First-principles data

We ran r2SCAN on Sb-doped Σ9 (221)[1$\bar{1}$0] symmetric tilt grain boundary in bcc Mo (solute swapped for a Mo atom 1.8 Å from the plane of the boundary, one per 0.89 nm² of boundary area) (remark: this method missed its lab check) and found that its E$_{seg}$ vs. substitutional solute in bulk Mo (E$_{seg}$ < 0: segregation favored) is -0.72 eV.